Simulation summary

Calculations on amorphous Si64Ge27Y9 oxide with DFT-r2SCAN (remark: a learned potential made the glass) yield a static relative permittivity ε_r of 5.61.